Task: estimate the vdW-DF2 result for calcium at the magnesium position (Ca_Mg) (13-fold site) in anticotunnite magnesium silicide (1-in-32 replacement).
Answer: density of electronic states g(E) within roughly 0.4 eV on either side of the Fermi level 0.210 states/eV per atom

Task: estimate the DFT-HSE06 result for Pd8InAl2 (C2/m).
Answer: density of electronic states g(E) within roughly 0.4 eV on either side of the Fermi level 0.280 states/eV per atom

Task: estimate the DFT-r2SCAN result for tungsten at the iridium position (W_Ir) in IrCr3 (Pm-3n, No. 223) (1-in-8 replacement).
Answer: density of electronic states g(E) within roughly 0.4 eV on either side of the Fermi level 1.232 states/eV per atom

Task: estimate the DFT-r2SCAN result for iodine at the tellurium position (I_Te) in Y2TeS (R3m, No. 160) (1-in-13 replacement) (remark: doubtful: the average over energy may be far from the value at the Fermi level itself, and can even change the other way).
Answer: density of electronic states g(E) within roughly 0.4 eV on either side of the Fermi level 0.365 states/eV per atom

Task: estimate the HSE06+D3(BJ) result for a neutral tellurium vacancy (V_Te) in NbZrSe2Te2 (P2/m, No. 10) (24-atom host supercell).
Answer: density of electronic states g(E) within roughly 0.4 eV on either side of the Fermi level 0.344 states/eV per atom

Q: What does DFT-r2SCAN give for ZrCo2Si2 (I4/mmm, No. 139)?
A: The density of electronic states g(E) within roughly 0.4 eV on either side of the Fermi level is 0.490 states/eV per atom.

Task: estimate the DFT (LDA) result for indium at the thallium position (In_Tl) in TlPdYb (P31m, No. 157) (1-in-9 replacement).
Answer: density of electronic states g(E) within roughly 0.4 eV on either side of the Fermi level 0.439 states/eV per atom

Task: estimate the DFT-PBEsol result for Ti3PdPt2Ge2Si (Amm2) (remark: doubtful: the average over energy may be far from the value at the Fermi level itself, and can even change the other way).
Answer: density of electronic states g(E) within roughly 0.4 eV on either side of the Fermi level 0.649 states/eV per atom

Q: What does DFT-r2SCAN give for iron at the copper position (Fe_Cu) in Sn4CuCo (P4/mmm, No. 123) (1-in-4 replacement)?
A: The density of electronic states g(E) within roughly 0.4 eV on either side of the Fermi level is 0.460 states/eV per atom.

Q: What does DFT-r2SCAN give for a neutral gold vacancy (V_Au) (next to 6 In and 3 Y) in InAuY (P31m, No. 157) (27-atom host supercell)?
A: The density of electronic states g(E) within roughly 0.4 eV on either side of the Fermi level is 0.438 states/eV per atom.

Task: estimate the DFT-HSE06 result for a neutral carbon vacancy (V_C) (site 2 of 3) in Hf8C5N3 (R-3m, No. 166) (32-atom host supercell).
Answer: density of electronic states g(E) within roughly 0.4 eV on either side of the Fermi level 0.185 states/eV per atom

Q: What does rVV10 give for neutral boron in an interstitial position (B_i) in V3MoSe8 (Pm, No. 6) (24-atom host supercell)?
A: The density of electronic states g(E) within roughly 0.4 eV on either side of the Fermi level is 0.528 states/eV per atom, the electron spin polarization in an energy window around E_F is -5.83 %, the net spin magnetic moment per cell is 0.568 μB and the largest atomic spin magnetic moment is 0.244 μB.

Q: What does DFT-r2SCAN give for Na substituting for Co in Co2FeSi (Fm-3m) (1 in 16)?
A: The density of electronic states g(E) within roughly 0.4 eV on either side of the Fermi level is 0.323 states/eV per atom, the electron spin polarization in an energy window around E_F is -12.27 %, the net spin magnetic moment per cell is 45.88 μB and the largest atomic spin magnetic moment is 3.140 μB.

Q: What does DFT-PBEsol give for a neutral copper vacancy (V_Cu) (next to 2 Cu and 10 Ni) in Cu3Ni8 (C2/m, No. 12) (33-atom host supercell)?
A: The density of electronic states g(E) within roughly 0.4 eV on either side of the Fermi level is 1.446 states/eV per atom, the electron spin polarization in an energy window around E_F is -51.05 %, the net spin magnetic moment per cell is 12.56 μB and the largest atomic spin magnetic moment is 0.667 μB.

Q: What does DFT-r2SCAN give for a neutral silicon vacancy (V_Si) in Mg2Sr2SiGe (P4mm, No. 99) (24-atom host supercell)?
A: The density of electronic states g(E) within roughly 0.4 eV on either side of the Fermi level is 0.322 states/eV per atom.

Q: What does vdW-DF3-opt1 give for O substituting for N in Hf4ZnN2S (P-6m2) (1 in 8)?
A: The density of electronic states g(E) within roughly 0.4 eV on either side of the Fermi level is 0.339 states/eV per atom.

Q: What does DFT-HSE06 give for molybdenum at the tungsten position (Mo_W) (next to 8 Nb) in W4Nb3Ta (Pmmm, No. 47) (6.25% Mo-doped)?
A: The density of electronic states g(E) within roughly 0.4 eV on either side of the Fermi level is 0.651 states/eV per atom.

Task: estimate the rVV10 result for a neutral tantalum-on-molybdenum antisite defect (Ta_Mo) in TaMo2TiS8 (P-6m2, No. 187) (36-atom host supercell).
Answer: density of electronic states g(E) within roughly 0.4 eV on either side of the Fermi level 0.423 states/eV per atom

Task: estimate the DFT-r2SCAN result for gallium at the cobalt position (Ga_Co) in CoMn3V2Si2 (R3m, No. 160) (1-in-4 replacement).
Answer: density of electronic states g(E) within roughly 0.4 eV on either side of the Fermi level 0.385 states/eV per atom

Q: What does DFT-HSE06 give for NiAgTe2 (R-3m, No. 166)?
A: The density of electronic states g(E) within roughly 0.4 eV on either side of the Fermi level is 0.455 states/eV per atom.

Task: estimate the GAM result for In substituting for Ge (next to 1 Ge, 4 Si, 1 V and 4 W) in VW2Ge3Si3 (I4mm) (1 in 12).
Answer: density of electronic states g(E) within roughly 0.4 eV on either side of the Fermi level 0.307 states/eV per atom

Task: estimate the HSEsol result for Ga3Mg6Ba2 (P31m, No. 157).
Answer: density of electronic states g(E) within roughly 0.4 eV on either side of the Fermi level 0.544 states/eV per atom

Task: estimate the MS2 result for a neutral ruthenium vacancy (V_Ru) in PdRuZr4 (P4/mmm, No. 123) (24-atom host supercell).
Answer: density of electronic states g(E) within roughly 0.4 eV on either side of the Fermi level 0.788 states/eV per atom

Task: estimate the HSE06+D3(BJ) result for Mo9Nb3S6AsSe17 (P31m, No. 157).
Answer: density of electronic states g(E) within roughly 0.4 eV on either side of the Fermi level 0.262 states/eV per atom